{"compound": "the reaction cyclo[CH2CH2CHCHCH]* → CpH* + H* on Mo(111)", "method": "optB88-vdW//rev-vdW-DF2", "remark": "not checked against measurements", "ΔE_r (each adsorbed species calculated separately) [eV]": -0.32}
{"compound": "bare TiN(100) slab", "system": "reaction BuNH2 → C4H10N* + H* (by N-H scission, with the H going to the surface's N; BuNH2 = butylamine), 1.16 nm² supercell", "method": "optB88-vdW//r2SCAN+rVV10", "remark": "not checked against measurements", "reaction energy from the separated reactants to the adsorbed products [eV]": -0.30}
{"compound": "SiOCN glass (H atomic fraction 11%, model stoichiometry Si₄₀O₄₀N₁₈C₁₀H₁₄)", "system": "reaction Si-O + H2 → Si-H + H-O of one molecule with one Si-O bond, Si–O scission at a site chosen as representative, 1.63 Å bond, target Si bound to 2 O, 1 N and 1 C, leaving-group O shared by 2 Si with a bridging angle of 126°", "method": "r2SCAN+rVV10", "remark": "this method missed its lab check on reaction energies; the glass is a bond-switching model; the attacked bond doesn't fully break", "net reaction energy E_rxn (reference: molecule in vacuum and empty glass matrix, negative values favorable) [eV]": 2.09}
{"compound": "bare Ru(0001)", "system": "reaction [C5H14NSi]* + Hf(NEtMe)4 → NEtMe* + [C5H14NSi]Hf(NEtMe)3* (Hf(NEtMe)4 = tetrakis(ethylmethylamido)hafnium) at a full inhibitor layer of (dimethylamino)trimethylsilane (bound by SiMe3(NMe2) → SiC5H14N* + ½ H2; 1.9 per nm²), 1.57 nm² cell", "method": "r2SCAN+rVV10", "remark": "not checked against measurements", "reaction energy from the separated reactants to the adsorbed products [eV]": 0.14}
{"compound": "Ir(111) clean surface", "system": "reaction B2H6 → H* + B2H5* (dissociative adsorption), 1.02 nm² surface cell", "method": "rev-vdW-DF2//r2SCAN+rVV10", "remark": "not checked against measurements; other bonds change too", "reaction energy relative to the separated reactants [eV]": -2.66}
{"compound": "amorphous WO₃, OH coverage 4.1 nm⁻² (native WOx model)", "system": "reaction MoCl5 → MoCl4* + Cl* at a full inhibitor layer of butanethiol (bound by BuSH + OH* → C4H9S* + H2O; 4.1 per nm²), 1.46 nm² supercell", "method": "r2SCAN+rVV10", "remark": "not checked against measurements; one patch of a glass that a learned potential made", "reaction energy from the separated reactants to the adsorbed products [eV]": -0.80}
{"compound": "a-SiO₂ with Si-CH₃ species at an areal density of 4.1 nm⁻²", "system": "etch step (*O)2Si(CH3)2 + HF(g) + H2O(g) → (*O)SiF(CH3)2 + *OH + H2O(g) (HF breaking the Si-O back bond, with H2O as the proton's relay), attack on the 1.65 Å bond of the Si with pre-reaction bonds to O (1.64, 1.65 Å) and C (1.84, 1.85 Å), in a cell of 1.45 nm²", "method": "rev-vdW-DF2//r2SCAN+rVV10", "remark": "not checked against measurements; may include the release of crowding strain; one patch of a glass that a learned potential made; one site of one small amorphous model", "ΔE (separated reactants → separated products) [eV]": -0.69, "energy of the adsorbed products relative to the separated reactants [eV]": -0.83}
{"compound": "non-crystalline Ta₂O₅ with 4.7 surface OH groups per square nanometer", "system": "reaction O-H* + MoF6 → O-MoF5* + HF, 1.27 nm² supercell", "method": "HSE06-D3(BJ)//r2SCAN+rVV10", "remark": "not checked against measurements; one patch of a glass that a learned potential made; other bonds change too; the slab has a lower form", "reaction energy from the separated reactants to the adsorbed products [eV]": -2.06, "ΔE_rxn (separated reactants → separated products) [eV]": -1.62, "product desorption energy [eV]": 0.44}
{"compound": "the reaction Al(CH3)3F* + RuF4* → Al(CH3)2F* + Ru(CH3)F4* on Al-terminated RuAl(100)", "method": "optB88-vdW//rev-vdW-DF2", "remark": "this method puts whole depositions too far uphill", "ΔE_r (each adsorbed species calculated separately) [eV]": 0.06}
{"compound": "Si(111) with every top Si atom bearing a single H", "system": "etch step (*Si)2Si(OH)2 + H2O2(g) → (*Si)Si(OH)3 + *Si(OH) (H2O2 breaking the Si-Si back bond; once the site has reacted with 1 H2O), 1.15 nm² surface cell", "method": "rev-vdW-DF2//r2SCAN+rVV10", "remark": "not checked against measurements", "reaction energy from the separated reactants to the product [eV]": -4.30}
{"compound": "non-crystalline Al₂O₃ with 7.2 surface OH groups per square nanometer", "system": "reaction Mo(CO)6 → Mo(CO)5* + CO at a full inhibitor layer of butylamine (bound by BuNH2 + OH* → C4H10N* + H2O; 3.6 per nm²), less one molecule per cell,, 1.11 nm² supercell", "method": "optB88-vdW//r2SCAN+rVV10", "remark": "not checked against measurements; one patch of a glass that a learned potential made; the separated products may be too high; the slab has a lower form", "ΔE_rxn (separated reactants → separated products) [eV]": 0.63}
{"compound": "the reaction CoF* → Co* + F* on Co(0001)", "method": "RPBE//rev-vdW-DF2", "remark": "this method puts whole depositions too far uphill", "ΔE_r (each adsorbed species calculated separately) [eV]": 0.58}